DFT results

When the aqueous conversion of [Ga(C2H4NO2)(H2O)4]²⁺ (octahedral, singlet, ligand bound by 1 amine N and 1 carboxyl O) to [Ga(C2H5NO2)(OH)(H2O)4]²⁺ (octahedral, singlet, ligand bound by 1 carboxyl O, protonated at amine N) (balanced by liquid water; ligand, in any protonation state: glycinate) is calculated with ωB97M-V/SMD//B3LYP-D4 with 12 explicit outer waters and a learned potential's vibrations (remark: not checked against measurements; unsure by about 10 kJ/mol), the change in standard Gibbs free energy at 25 °C is 26.0 kJ mol⁻¹.

When the aqueous conversion of [Ni(C5H10NO2S)(H2O)3]⁺ (octahedral, triplet, ligand bound by 1 amine N, 1 carboxyl O and 1 thioether S) to [Ni(C5H10NO2S)(H2O)4]⁺ (octahedral, triplet, ligand bound by 1 amine N and 1 thioether S) (balanced by liquid water; ligand, in any protonation state: L-methioninate) is calculated with LC-ωPBE-D3(BJ)/SMD//B3LYP-D4 with no outer waters (remark: not checked against measurements), the change in standard Gibbs free energy at 25 °C is 34.7 kJ mol⁻¹.

When the aqueous conversion of [Mn(SO4)(H2O)5] (octahedral, sextet, ligand bound by 1 sulfuryl O) to [Mn(SO4)(H2O)4] (trigonal bipyramidal, sextet, ligand bound by 1 sulfuryl O) (balanced by liquid water; ligand, in any protonation state: sulfate) is calculated with ωB97M-V/SMD//B3LYP-D4 with no outer waters (remark: not checked against measurements), the change in standard Gibbs free energy at 25 °C is 17.5 kJ mol⁻¹.

We ran PBE0-D3(BJ)/SMD//B3LYP-D4 with no outer waters on the aqueous conversion of [Cr(HPO4)(H2O)5]⁺ (octahedral, quartet, ligand bound by 1 phosphoryl O, protonated at phosphoryl O) to [Cr(HPO4)(H2O)4]⁺ (octahedral, quartet, ligand bound by 2 phosphoryl O, protonated at phosphoryl O) (balanced by liquid water; ligand, in any protonation state: phosphate) (remark: not checked against measurements) and found that its change in standard Gibbs free energy at 25 °C is 9.6 kJ mol⁻¹.

When the aqueous conversion of [Ru(C3H10N2)(H2O)4]³⁺ (octahedral, doublet, ligand bound by 2 amine N) to [Ru(C3H11N2)(OH)(H2O)4]³⁺ (octahedral, doublet, ligand bound by 1 amine N, protonated at amine N) (balanced by liquid water; ligand, in any protonation state: 1,3-diaminopropane) is calculated with LC-ωPBE-D3(BJ)/SMD//B3LYP-D4 with no outer waters (remark: not checked against measurements), the change in standard Gibbs free energy at 25 °C is 38.0 kJ mol⁻¹.

When the aqueous conversion of [Pb(SO4)(H2O)3] (distorted seesaw, singlet, ligand bound by 1 sulfuryl O) to [Pb(SO4)(H2O)2] (trigonal pyramidal, singlet, ligand bound by 1 sulfuryl O) (balanced by liquid water; ligand, in any protonation state: sulfate) is calculated with ωB97M-V/SMD//B3LYP-D4 with no outer waters (remark: not checked against measurements), the change in standard Gibbs free energy at 25 °C is -2.3 kJ mol⁻¹.

We ran ωB97M-V/SMD//B3LYP-D4 with no outer waters on the aqueous conversion of [Co(C4H4O6)(H2O)3] (octahedral, quartet, ligand bound by 1 alcohol OH and 2 carboxyl O, protonated at alcohol O and coordinated alcohol O) to [Co(C4H4O6)(H2O)5] (octahedral, quartet, ligand bound by 1 carboxyl O, protonated at alcohol O ×2) (balanced by liquid water; ligand, in any protonation state: L-tartrate) (remark: not checked against measurements) and found that its change in standard Gibbs free energy at 25 °C is 9.0 kJ mol⁻¹.

When the aqueous conversion of [Fe(NO2)(H2O)5]²⁺ (pentagonal bipyramidal, sextet, ligand bound by 2 O) to [Fe(NO2)(H2O)4]²⁺ (octahedral, sextet, ligand bound by 2 O) (balanced by liquid water; ligand, in any protonation state: nitrite) is calculated with r²SCAN-D4/SMD//B3LYP-D4 with no outer waters (remark: not checked against measurements), the change in standard Gibbs free energy at 25 °C is 20.3 kJ mol⁻¹.

We ran PBE0-D3(BJ)/SMD//B3LYP-D4 with no outer waters on the aqueous conversion of [Ba(C2H4NO2)(H2O)8]⁺ (distorted tricapped trigonal prismatic, singlet, ligand bound by 1 carboxyl O) to [Ba(C2H4NO2)(H2O)6]⁺ (dodecahedral, singlet, ligand bound by 2 carboxyl O) (balanced by liquid water; ligand, in any protonation state: glycinate) (remark: not checked against measurements) and found that its change in standard Gibbs free energy at 25 °C is 2.8 kJ mol⁻¹.

When the aqueous conversion of [YF3(H2O)4] (capped trigonal prismatic, singlet) to [YF3(H2O)5] (dodecahedral, singlet) (balanced by liquid water) is calculated with ωB97M-V/SMD//B3LYP-D4 with 12 explicit outer waters and a learned potential's vibrations (remark: not checked against measurements; unsure by about 10 kJ/mol), the change in standard Gibbs free energy at 25 °C is 0.0 kJ mol⁻¹.

We ran ωB97M-V/SMD//B3LYP-D4 with 12 explicit outer waters and a learned potential's vibrations on the aqueous conversion of [Sc(NH2OH)(H2O)6]³⁺ (capped trigonal prismatic, singlet, ligand bound by 1 O on N, protonated at amine N) to [Sc(NH2OH)(H2O)7]³⁺ (dodecahedral, singlet, ligand bound by 1 O on N, protonated at amine N) (balanced by liquid water; ligand, in any protonation state: hydroxylamine) (remark: not checked against measurements; unsure by about 10 kJ/mol; a structure keeps a stray imaginary mode) and found that its change in standard Gibbs free energy at 25 °C is 11.0 kJ mol⁻¹.

When the aqueous conversion of [AgCl(H2O)2] (distorted T-shaped, singlet) to [AgCl(H2O)] (linear, singlet) (reaction balanced with liquid water) is calculated with r²SCAN-D4/SMD//B3LYP-D4 with no outer waters (remark: not checked against measurements), the change in standard Gibbs free energy at 25 °C is -1.9 kJ mol⁻¹.

When the aqueous conversion of [In(C3H3O4)(H2O)5]²⁺ (octahedral, singlet, ligand bound by 1 carboxyl O, protonated at carboxyl O) to [In(C3H3O4)(H2O)5]²⁺ (pentagonal bipyramidal, singlet, ligand bound by 2 carboxyl O, protonated at carboxyl O) (ligand, in any protonation state: malonate) is calculated with ωB97M-V/SMD//B3LYP-D4 with no outer waters (remark: not checked against measurements), the change in standard Gibbs free energy at 25 °C is 6.3 kJ mol⁻¹.

When the aqueous conversion of [Ru(C3H2O4)(H2O)4] (octahedral, singlet, ligand bound by 2 carboxyl O) to [Ru(C3H2O4)(H2O)5] (octahedral, singlet, ligand bound by 1 carboxyl O) (balanced by liquid water; ligand, in any protonation state: malonate) is calculated with ωB97M-V/SMD//B3LYP-D4 with no outer waters (remark: not checked against measurements), the change in standard Gibbs free energy at 25 °C is 18.9 kJ mol⁻¹.

When the aqueous conversion of [RuF(OH)4(H2O)]²⁻ (octahedral, doublet) to [RuF(OH)4]²⁻ (square pyramidal, quartet) (reaction balanced with liquid water) is calculated with PBE0-D3(BJ)/SMD//B3LYP-D4 with no outer waters (remark: not checked against measurements), the change in standard Gibbs free energy at 25 °C is 16.4 kJ mol⁻¹.

When the aqueous conversion of [VOCl2(OH)(H2O)]⁻ (distorted trigonal bipyramidal, doublet) to [VOCl2(OH)(H2O)2]⁻ (octahedral, doublet) (balanced by liquid water) is calculated with ωB97M-V/SMD//B3LYP-D4 with no outer waters (remark: not checked against measurements), the change in standard Gibbs free energy at 25 °C is 12.4 kJ mol⁻¹.

When the aqueous conversion of [MnF3(H2O)3]⁻ (distorted octahedral, sextet) to [MnF3(H2O)]⁻ (tetrahedral, sextet) (reaction balanced with liquid water) is calculated with ωB97M-V/SMD//B3LYP-D4 with no outer waters (remark: not checked against measurements), the change in standard Gibbs free energy at 25 °C is -15.2 kJ mol⁻¹.

We ran LC-ωPBE-D3(BJ)/SMD//B3LYP-D4 with no outer waters on the aqueous conversion of [VOF(H2O)4]⁺ (distorted octahedral, doublet) to [VOF(H2O)3]⁺ (square pyramidal, doublet) (reaction balanced with liquid water) (remark: not checked against measurements) and found that its change in standard Gibbs free energy at 25 °C is 4.4 kJ mol⁻¹.

When the aqueous conversion of [In(H2P2O7)(H2O)5]⁺ (octahedral, singlet, ligand bound by 1 phosphoryl O, protonated at phosphoryl O ×2) to [In(H2P2O7)(H2O)5]⁺ (capped octahedral, singlet, ligand bound by 2 phosphoryl O, protonated at phosphoryl O ×2) (ligand, in any protonation state: pyrophosphate) is calculated with ωB97M-V/SMD//B3LYP-D4 with 12 explicit outer waters and a learned potential's vibrations (remark: not checked against measurements; unsure by about 10 kJ/mol), the change in standard Gibbs free energy at 25 °C is 20.0 kJ mol⁻¹.

When the aqueous conversion of [Cu(OH)(H2O)5]²⁺ (octahedral, triplet) to [Cu(OH)(H2O)4]²⁺ (square pyramidal, triplet) (reaction balanced with liquid water) is calculated with LC-ωPBE-D3(BJ)/SMD//B3LYP-D4 with no outer waters (remark: not checked against measurements; a ligand is largely a radical, so the oxidation state is only formal), the change in standard Gibbs free energy at 25 °C is 7.4 kJ mol⁻¹.

We ran PBE0-D3(BJ)/SMD//B3LYP-D4 with no outer waters on the aqueous conversion of [Ce(C6H5O2)(H2O)7]²⁺ (capped square antiprismatic, doublet, ligand bound by 1 phenolic O and 1 phenolic OH, protonated at coordinated phenolic O) to [Ce(C6H5O2)(H2O)8]²⁺ (tricapped trigonal prismatic, doublet, ligand bound by 1 phenolic O, protonated at phenolic O) (balanced by liquid water; ligand, in any protonation state: catecholate) (remark: not checked against measurements) and found that its change in standard Gibbs free energy at 25 °C is 9.8 kJ mol⁻¹.

We ran LC-ωPBE-D3(BJ)/SMD//B3LYP-D4 with no outer waters on the aqueous conversion of [Cu(C2H4N4)(OH)(H2O)3]⁺ (square pyramidal, doublet, ligand bound by 1 ring N, protonated at ring N) to [Cu(C2H3N4)(H2O)4]⁺ (square pyramidal, doublet, ligand bound by 1 ring N) (balanced by liquid water; ligand, in any protonation state: 3-amino-1,2,4-triazole) (remark: not checked against measurements) and found that its change in standard Gibbs free energy at 25 °C is 12.3 kJ mol⁻¹.

When the aqueous conversion of [CeF3(H2O)5]⁺ (dodecahedral, singlet) to [CeF3(H2O)4]⁺ (pentagonal bipyramidal, singlet) (reaction balanced with liquid water) is calculated with PBE0-D3(BJ)/SMD//B3LYP-D4 with no outer waters (remark: not checked against measurements), the change in standard Gibbs free energy at 25 °C is -4.0 kJ mol⁻¹.

We ran ωB97M-V/SMD//B3LYP-D4 with 12 explicit outer waters and a learned potential's vibrations on the aqueous conversion of [Fe(NO3)3(H2O)2] (pentagonal bipyramidal, sextet, ligand bound by 5 O) to [Fe(NO3)3(H2O)2] (capped trigonal prismatic, sextet, ligand bound by 5 O) (ligand, in any protonation state: nitrate) (remark: not checked against measurements; unsure by about 10 kJ/mol) and found that its change in standard Gibbs free energy at 25 °C is 6.0 kJ mol⁻¹.

We ran PBE0-D3(BJ)/SMD//B3LYP-D4 with no outer waters on the aqueous conversion of [RuO(HO2)2(O2)(H2O)] (trigonal bipyramidal, triplet, ligand bound by 3 O, protonated at O ×2) to [RuO(HO2)2(O2)(H2O)2] (octahedral, triplet, ligand bound by 3 O, protonated at O ×2) (balanced by liquid water; ligand, in any protonation state: peroxide) (remark: not checked against measurements; a ligand is largely a radical, so the oxidation state is only formal) and found that its change in standard Gibbs free energy at 25 °C is 17.6 kJ mol⁻¹.

We ran r²SCAN-D4/SMD//B3LYP-D4 with no outer waters on the aqueous conversion of [LaF2(H2O)6]⁺ (dodecahedral, singlet) to [LaF2(H2O)5]⁺ (capped trigonal prismatic, singlet) (reaction balanced with liquid water) (remark: not checked against measurements) and found that its change in standard Gibbs free energy at 25 °C is 2.0 kJ mol⁻¹.

When the aqueous conversion of [Bi(C4H4O6)(H2O)5]⁺ (pentagonal bipyramidal, singlet, ligand bound by 1 alcohol O and 1 carboxyl O, protonated at alcohol O and carboxyl O) to [Bi(C4H4O6)(H2O)6]⁺ (dodecahedral, singlet, ligand bound by 1 alcohol O and 1 carboxyl O, protonated at alcohol O and carboxyl O) (balanced by liquid water; ligand, in any protonation state: L-tartrate) is calculated with ωB97M-V/SMD//B3LYP-D4 with 12 explicit outer waters and a learned potential's vibrations (remark: not checked against measurements; unsure by about 10 kJ/mol), the change in standard Gibbs free energy at 25 °C is 5.0 kJ mol⁻¹.

When the aqueous conversion of [Bi(C2O4)(H2O)6]⁺ (square antiprismatic, singlet, ligand bound by 2 carboxyl O) to [Bi(C2O4)(H2O)5]⁺ (pentagonal bipyramidal, singlet, ligand bound by 2 carboxyl O) (balanced by liquid water; ligand, in any protonation state: oxalate) is calculated with ωB97M-V/SMD//B3LYP-D4 with no outer waters (remark: not checked against measurements), the change in standard Gibbs free energy at 25 °C is -4.6 kJ mol⁻¹.

We ran LC-ωPBE-D3(BJ)/SMD//B3LYP-D4 with no outer waters on the aqueous conversion of [Sb(C2H4NO2)(OH)2(H2O)] (roughly square pyramidal, singlet, ligand bound by 1 amine N and 1 carboxyl O) to [Sb(C2H4NO2)(OH)2] (seesaw, singlet, ligand bound by 1 amine N and 1 carboxyl O) (balanced by liquid water; ligand, in any protonation state: glycinate) (remark: not checked against measurements) and found that its change in standard Gibbs free energy at 25 °C is -12.1 kJ mol⁻¹.

We ran ωB97M-V/SMD//B3LYP-D4 with 12 explicit outer waters and a learned potential's vibrations on the aqueous conversion of [Hf(C4H4O6)(H2O)6]²⁺ (square antiprismatic, singlet, ligand bound by 1 alcohol O and 1 carboxyl O, protonated at alcohol O and carboxyl O) to [Hf(C4H4O6)(H2O)5]²⁺ (dodecahedral, singlet, ligand bound by 1 alcohol OH and 2 carboxyl O, protonated at alcohol O and coordinated alcohol O) (balanced by liquid water; ligand, in any protonation state: L-tartrate) (remark: not checked against measurements; unsure by about 10 kJ/mol) and found that its change in standard Gibbs free energy at 25 °C is 10.0 kJ mol⁻¹.

We ran PBE0-D3(BJ)/SMD//B3LYP-D4 with no outer waters on the aqueous conversion of [Ni(C2H7NO)2(H2O)2]²⁺ (octahedral, triplet, ligand bound by 2 alcohol OH and 2 amine N, protonated at coordinated alcohol O ×2) to [Ni(C2H7NO)2(H2O)3]²⁺ (octahedral, triplet, ligand bound by 1 alcohol OH and 2 amine N, protonated at alcohol O and coordinated alcohol O) (balanced by liquid water; ligand, in any protonation state: ethanolamine) (remark: not checked against measurements) and found that its change in standard Gibbs free energy at 25 °C is 13.4 kJ mol⁻¹.

When the aqueous conversion of [Cd(OH)3(H2O)]⁻ (distorted tetrahedral, singlet) to [Cd(OH)3]⁻ (trigonal planar, singlet) (balanced by liquid water) is calculated with ωB97M-V/SMD//B3LYP-D4 with no outer waters (remark: not checked against measurements), the change in standard Gibbs free energy at 25 °C is 2.3 kJ mol⁻¹.